DFT results

Within rev-vdW-DF2, the reaction Rh(Me-amd)(CO)2* → Rh(CO)2* + Me-amd* on Rh(111) precovered with 7.6 CO per nm² (1.57 nm² cell, Me-amd: N,N'-dimethylacetamidinate) (remark: this method missed its lab check on clean surfaces' barriers; it binds differently on the clean surface) is found to have a transition-state destabilization relative to the clean surface, both energies referenced to the gas (positive = less stable) of 1.08 eV.
Within rev-vdW-DF2, the elementary step H2* → 2H* on Ru(0001) in the presence of 9.8 NH* per nm² (A = 1.02 nm²) (remark: this method missed its lab check on clean surfaces' barriers; the layer rearranges into a higher form than its reference, and a lower one may exist; getting through the layer probably has a higher barrier; it binds differently on the clean surface) is found to have a transition-state destabilization relative to the clean surface, both energies referenced to the gas (positive = less stable) of 0.51 eV.
Within RPBE//rev-vdW-DF2, the surface reaction MoOF4_ads → MoOF3_ads + F_ads on Mo(110) with 10.7 × 10¹⁴ cm⁻² of preadsorbed CO (A = 1.12 nm²) (remark: it binds differently on the clean surface) is found to have a transition-state destabilization relative to the clean surface, both energies referenced to the gas (positive = less stable) of 3.08 eV.
(CH3)3CNH2* decomposition to CH3C(CH2)(CH3)NH2* and H* on the (111) face of iridium carrying 3.1 acetylacetonate groups per square nanometer (1.61 nm² cell, acac: acetylacetonate) was studied in optB88-vdW//rev-vdW-DF2 (remark: the same calculation in rev-vdW-DF2 missed its lab check on clean surfaces' barriers; the layer has a lower arrangement that the search missed; the layer rearranges into a higher form than its reference, and a lower one may exist; the search may have missed a lower arrangement of the layer; the clean surface's cell may differ in width), where its transition-state destabilization relative to the clean surface, both energies referenced to the gas (positive = less stable) equals 1.20 eV.